Computed values

We ran ωB97M-V/SMD//B3LYP-D4 on the first transition state in the aqueous cleavage of the Si-C bond of SiH-CH2 at a corner of the cage Si4(CH2)6, whose other corners bear H (a cluster model of SiC) by OH⁻ (3 further explicit waters, etchant at 1 mol/L, direct path with no adduct; at this point: Si-O forms and Si-C breaks) and found that its Si–C(leaving group) Wiberg bond index is 0.18, its net atomic charge of the silicon centre from intrinsic atomic orbitals is 1.34 e, its IAO charge on the leaving C is -1.20 e and its forming-bond Si–O Wiberg index is 0.60. When the first transition state in the aqueous oxidation of the Si-C bond of Si(OH)2F-CH3 (a cluster model of a low-k organosilicate) by H2SO5 (3 further explicit waters, etchant at 1 mol/L, its parts already together, multistep oxidation; at this point: Si-O forms and 2 H transfers) is calculated with ωB97M-V/SMD//B3LYP-D4, the Si–C(leaving group) Wiberg bond index is 0.81, the net atomic charge of the silicon centre from intrinsic atomic orbitals is 1.86 e, the IAO charge on the leaving C is -0.93 e and the forming-bond Si–O Wiberg index is 0.30.